{"formula": "CSiO4", "sg": "#164", "xc": "PBE+U", "remark": "doubtful", "directional harmonic mean hole mass ⟨1/m_h*⟩⁻¹ [mₑ]": 1.228}